formula & symmetry & system & functional & refractive index at 589 nm, if that lies below the direct gap & birefringence at 589 nm, if that lies below the direct gap \\
\hline
orthorhombic Ba$_{2}$CuO$_{2}$I & Pmmn, no. 59 & gap: HSE06, wavelength: 589, thickness: 500 & r²SCAN+rVV10 with independent particles and HSE06's gap, at 589 nm & 1.93 & 0.070 \\
tetragonal Sr$_{2}$ZnO$_{2}$Cl$_{2}$ & I4/mmm, no. 139 & gap: HSE06, wavelength: 589, thickness: 500 & r²SCAN with independent particles and HSE06's gap, at 589 nm & 1.88 & 0.015 \\